Q: What does r²SCAN give for rhombohedral Li2HfBr6 [R-3]?
A: The hole conductivity effective mass (directional harmonic mean) is 1.419 m_e and the max. Γ phonon freq. (computed cell) is 268.4 cm^-1.

Q: What does r²SCAN+rVV10 give for GaBNAs [P-6m2] (remark: doubtful: the gap is so narrow that the bands may be inverted)?
A: The hole conductivity effective mass (directional harmonic mean) is 0.190 m_e.